According to r2SCAN, Au2InY2 in P4/mbm has a bare intraband plasma frequency ħω_p of 4.02 eV, a smallest principal Drude plasma energy ħω_p of 3.05 eV, a lowest plasmon excitation energy of 11.16 eV, a localized surface plasmon resonance quality factor −ε1/ε2 at 633 nm of 0.65, a solar absorptivity of the opaque material of 39 % and a daylight transmission at 10 nm thickness of 36 %.
According to r2SCAN, MoTa5W6 in Immm has a bare intraband plasma frequency ħω_p of 7.19 eV, a smallest principal Drude plasma energy ħω_p of 6.99 eV, a localized surface plasmon resonance quality factor −ε1/ε2 at 633 nm of 0.23, a solar absorptivity of the opaque material of 35 %, a daylight transmission at 10 nm thickness of 24 % and a hyperbolic bandwidth of 0.00 eV.